DFT results

formula & symmetry & method & calculated electronic band gap [eV] \\
\hline
Ga2Au2TeS3 & C2, monoclinic & an optimally tuned hybrid with spin-orbit coupling & 1.82 \\